First-principles data

Crystal & Symmetry & System & Theory & Remark & Electron affinity [eV] & experimental value \\
\hline
lithium niobate (LiNbO3) & - & (0001) surface slab, with a thickness of about 9 Å & DFT (PBE) & - & 2.57 & - \\
In3AsSb2 & I-4m2 & (100) face, thickness t = 9.0 Å & HSE06+D3(BJ) & - & 3.76 & - \\
TiSSe & R3m & atomically thin sheet, 3-layer stack & PW91 & doubtful: the smearing may have much effect on the result & 5.90 & - \\
GaSrSiH & P3m1 & (11-20) face, thickness t = 8.4 Å & DFT (PBEsol) & - & 3.41 & - \\
NaLi5P2 & P3m1 & (11-20) surface, 4.3 Å film & DFT (LDA) & - & 2.41 & - \\
ordered HgS0.5Se0.5 & P63mc & (10-10) face, thickness t = 7.5 Å & hybrid DFT (HSE06) & - & 4.88 & - \\
zinc-blende aluminum phosphide & - & (110) face, thickness t = 3.9 Å & DFT (r2SCAN) & - & 3.63 & - \\
K2Te & Fm-3m & (111) surface, 19.0 Å film & DFT (r2SCAN) & - & 1.11 & - \\
rock-salt calcium oxide & Fm-3m & (001) face, thickness t = 19.4 Å & PBEsol+D3(BJ) & - & 1.08 & CaO (Fm-3m): electron affinity = 0.8 eV (approximate) \\
Ga2BSbAs2 & P3m1 & (11-20) face, thickness t = 3.9 Å & r2SCAN+D3(BJ)-ATM & - & 3.81 & - \\
Bi2Sb2Se3Te3 & Pm & sheet, 1 layer & PBE+D3(BJ) & doubtful & 4.71 & - \\
germanium monoxide (GeO) & P4/nmm & atomically thin sheet, 5-layer stack & r2SCAN+rVV10 & - & 3.87 & - \\
α-cristobalite-like carbon dioxide & - & (100) face, thickness t = 6.0 Å & DFT (PBEsol) & - & 3.56 & - \\
CdAs & Pbca & (010) face, thickness t = 11.7 Å & DFT (PBEsol) & - & 4.20 & - \\
ordered Sn0.5Ge0.5O2 & P21/c & (001) face, thickness t = 4.9 Å & DFT (PBEsol) & - & 6.30 & - \\
SnPb2O3 & P21/m & atomically thin sheet, 1-layer slab & DFT (LDA) & - & 2.15 & - \\
silica (SiO2) & Cc & (010) face, thickness t = 13.1 Å & DFT (PBEsol) & - & 4.93 & SiO2 (amorphous): electron affinity = 0.9 eV (298 K) \\
SnSi2 & Imma & (100) face, H-passivated thin film, t = 4.0 Å & DFT (PBEsol) & - & 3.52 & - \\
ordered Sn0.5Ge0.5Se0.5Te0.5 & R3m & (11-20) face, thickness t = 6.3 Å & hybrid DFT (HSE06) & - & 4.08 & - \\
SbGaSe2Te & R3m & atomically thin sheet, 1-layer slab & PBE+D3(BJ) & doubtful & 4.29 & - \\
InGa4As5 & Imm2 & (100) surface, 4.1 Å film & WC & - & 3.76 & - \\
ordered Sn0.25Si0.25Ge0.5 & R3m & (11-20) face, H-passivated thin film, t = 8.2 Å & DFT (PBEsol) & - & 3.53 & - \\
Zr2Se3S3 & Pm & sheet, 1 layer & DFT (LDA) & doubtful & 5.02 & - \\
lithium hydroxide (LiOH) & P4/nmm & atomically thin sheet, 5-layer stack & DFT (LDA) & - & 1.21 & - \\
GaAlN2 & P3m1 & (11-20) surface, 7.9 Å film & r2SCAN+rVV10 & - & 3.53 & - \\
ordered SrSe0.5S0.5 & P4/mmm & (110) face, thickness t = 6.2 Å & DFT (r2SCAN) & - & 1.69 & - \\
Al2GeSiO7 & Cm & (010) face, thickness t = 3.9 Å & PBE0@PBE & - & 3.69 & - \\
SnSSe & P21/m & sheet, 2 layers & HSE06@PBE & - & 5.02 & - \\
GeSi2 & C2/m & (110) face, H-passivated thin film, t = 11.1 Å & DFT (PBEsol) & - & 3.64 & - \\
InSc2N3 & Immm & (001) face, thickness t = 14.4 Å & DFT (PBEsol) & - & 3.41 & - \\
PtSnZr2S8 & C2/m & atomically thin sheet, 1-layer slab & hybrid DFT (HSE06) & - & 5.15 & - \\
HfSSe & Cm & atomically thin sheet, 2-layer stack & PBE+D3(BJ) & - & 5.08 & - \\